Calculated properties

Crystal & System & Functional & Remark & Result \\
\hline
HfO2 with the monoclinic P21/c structure and 6.25% cationic substitution by Sn & clamped to the polar phase's (001) plane at +2% biaxial strain, in its own lowest orientation, one quasi-random Hf30Sn2O64 cell & DFT (PBEsol) & not checked against measurements & theoretical band gap (counting any defect levels) 3.6 eV \\
non-polar orthorhombic HfO2 (space group Pbcn) doped with 25 cat.% Ti & stress-free, one quasi-random Hf24Ti8O64 cell & HSE06 on r²SCAN+rVV10 geometries & not checked against measurements & theoretical band gap (counting any defect levels) 4.9 eV \\
wurtzite GaN & (0001) film at -2% biaxial strain, uniform polarization reversal through the layered hexagonal structure & HSE06 on r²SCAN+rVV10 geometries & - & theoretical band gap (at the transition state) 3.8 eV \\
zinc blende AlN with Zn on 8.33% of the cation sites and Zr on 8.33% of the cation sites & stress-free, one quasi-random Al40Zn4Zr4N48 cell & HSE06 on r²SCAN+rVV10 geometries & this method missed its lab check & theoretical band gap (counting any defect levels) 3.0 eV \\
polar o-phase of Hf0.5Zr0.5O2 (Pca2₁) & (111) film at +2% biaxial strain, one quasi-random Hf16Zr16O64 cell, uniform polarization reversal with oxygen crossing the cation planes, through Pbcm & HSE06 on r²SCAN+rVV10 geometries & - & theoretical band gap (at the transition state) 5.6 eV \\
Pca21-phase ZrO2 doped with 3.12% La and 3.12% Y (cation-site basis) and containing 1.56% compensating O vacancies (O-site basis) & stress-free, one quasi-random Zr30LaYO63 cell & HSE06 on r²SCAN+rVV10 geometries & not checked against measurements & theoretical band gap (counting any defect levels) 4.9 eV \\
wurtzite Al0.75Sc0.25N with P on 8.33% of the anion sites & stress-free, one quasi-random Al36Sc12P4N44 cell & DFT (PBEsol) & the same calculation in HSE06 missed its lab check & theoretical band gap (counting any defect levels) 1.8 eV \\
Ti-doped polar orthorhombic HfO2 (Pca2₁) with Ti on 6.25% of cation sites & (111) film at +1% biaxial strain, one quasi-random Hf30Ti2O64 cell, uniform polarization reversal through the tetragonal structure & HSE06 on r²SCAN+rVV10 geometries & the tetragonal structure is distorted & theoretical band gap (at the transition state) 4.9 eV \\
Sn-doped polar orthorhombic (Pca2_1) ZrO2 with Sn on 3.12% of the cation sites and uncompensated vacancies on 3.12% of the O sites & stress-free, one quasi-random Zr31SnO62 cell, uniform polarization reversal with oxygen crossing the cation planes, through Pbcm & HSE06 on r²SCAN+rVV10 geometries & - & theoretical band gap (at the transition state) 2.3 eV \\
perovskite cell of 8 SrTiO3 units with 1 of its titanium atoms replaced by carbon & stress-free, space group P1 & DD-PBE0 on r²SCAN+rVV10 geometries & not checked against measurements & theoretical band gap 3.8 eV \\
layered hexagonal GaN alloyed with B (25% of the cation sublattice), flat layers imposed & stress-free, one quasi-random Ga36B12N48 cell & HSE06 on r²SCAN+rVV10 geometries & this method missed its lab check & theoretical band gap (counting any defect levels) 3.4 eV \\
P42/nmc tetragonal Hf0.5Zr0.5O2 containing 3.12% yttrium and 3.12% tantalum on the metal sites & stress-free, one quasi-random Hf15Zr15YTaO64 cell & HSE06 hybrid DFT & not checked against measurements & theoretical band gap (counting any defect levels) 5.7 eV \\
polar orthorhombic (Pca21) HfO2 with La on 12.5% of the cation sites and Mo on 6.25% of the cation sites & stress-free, one quasi-random Hf26La4Mo2O64 cell, uniform polarization reversal with oxygen crossing the cation planes, through Pbcm & HSE06 on r²SCAN+rVV10 geometries & - & theoretical band gap (at the transition state) 2.6 eV \\
polar orthorhombic (Pca21) HfO2 with Gd on 6.25% of the cation sites and Nb on 6.25% of the cation sites & stress-free, one quasi-random Hf28Gd2Nb2O64 cell, uniform polarization reversal with the polar and spacer layers swapping roles & HSE06 on r²SCAN+rVV10 geometries & another path to the same state is lower; 4f levels left out & theoretical band gap (at the transition state) 5.1 eV \\
wurtzite GaN with Li on 2.08% of the cation sites and Zr on 4.17% of the cation sites & stress-free, one quasi-random Ga45Zr2LiN48 cell & DFT-LDA & the same calculation in HSE06 missed its lab check & theoretical band gap (counting any defect levels) 1.7 eV \\
sphalerite-type ZnO with Ca occupying 4.17% of the cation sublattice & stress-free, one quasi-random Zn46Ca2O48 cell & DFT-LDA & the same calculation in HSE06 missed its lab check & theoretical band gap (counting any defect levels) 0.8 eV \\